crystal  symmetry  case  theory  remark  result
UCoGe  Pnma  -  BEEF-vdW  -  density of states within about 0.4 eV of the Fermi level 1.554 states/eV per atom; spin polarisation near the Fermi level 51.41 %; largest spin moment on one atom 1.667 μB
BaGa  P63/mmc  Ga_i^0, cell size N_atoms = 24  optB88-vdW  doubtful  density of states within about 0.4 eV of the Fermi level 0.804 states/eV per atom
RhPtAg  P4/nmm  Cu_Ag, 12.5% Cu doping  r2SCAN  -  density of states within about 0.4 eV of the Fermi level 0.883 states/eV per atom
ZnV2O4  P3m1  Va_O^0 (site 5 of 12), cell size N_atoms = 42  r2SCAN  -  density of states within about 0.4 eV of the Fermi level 0.370 states/eV per atom; spin polarisation near the Fermi level 99.64 %; net spin moment of the cell 24 μB; largest spin moment on one atom 1.721 μB